1. GaHg2AgS4 (space group I-42m): r²SCAN effective mass of electrons 0.08 mₑ
2. Ag2Ba2SeTeCl2 (space group P4mm): MN12-L effective mass of electrons 0.29 mₑ
3. Be2Cd3Se5 (space group R3m): r²SCAN effective mass of electrons 0.15 mₑ
4. Ga2SSe2 (space group Cc): r²SCAN effective mass of electrons 0.21 mₑ
5. MgZn5Te6 (space group Pmm2): N12 effective mass of electrons 0.10 mₑ
6. Rb3Ag2AuCl6 (space group C2/m): DFT-LDA effective mass of electrons 0.61 mₑ
7. InNaCs2Cl4 (space group P2/m): r²SCAN effective mass of electrons 0.70 mₑ
8. Na2TeCl2Br4 (space group I4/m): r²SCAN (remark: doubtful: it relaxed to a cell whose proportions differ from the given one's by over 8%) effective mass of electrons 1.36 mₑ
9. CaRbCsClI3 (space group Imm2): MS2 effective mass of electrons 0.38 mₑ
10. BaSrTe2 (space group R3m): GLLB-SC effective mass of electrons 0.50 mₑ
11. Fe3Ti2P2 (space group R3m): PBEsol+U effective mass of electrons 0.68 mₑ
12. Hf2CN4 (space group P-3m1): r²SCAN effective mass of electrons 0.91 mₑ